DFT results

formula; space group; case; method; result
La1 Ni3; R-3m; +1% (0001) biaxial strain, out-of-plane dimension fixed; DFT (PBEsol); "average distance from each atom to its closest neighbor 2.564 angstrom; minimum first-shell coordination distance d_min of La 2.881 angstrom; longest center-to-vertex distance in the La coordination polyhedron 3.406 angstrom"
sinoite (Si2N2O); -; -4.5% (010) biaxial strain, out-of-plane dimension fixed; DFT (PBEsol); "average distance from each atom to its closest neighbor 1.652 angstrom; minimum first-shell coordination distance d_min of O 1.620 angstrom; longest center-to-vertex distance in the O coordination polyhedron 1.620 angstrom"
HfZr2TiN4; Imm2; +1.5% biaxial strain in the (001) plane, other dimensions held; DFT (PBE); "average distance from each atom to its closest neighbor 2.245 angstrom; minimum first-shell coordination distance d_min of Ti 2.234 angstrom; longest center-to-vertex distance in the Ti coordination polyhedron 2.251 angstrom"
Au1 In2 Sn1; P3m1; lattice fixed to that of In2CuSn; DFT (PBE); "average distance from each atom to its closest neighbor 2.942 angstrom; mean bond length between the Au site and its 6 nearest neighbours 2.857 angstrom"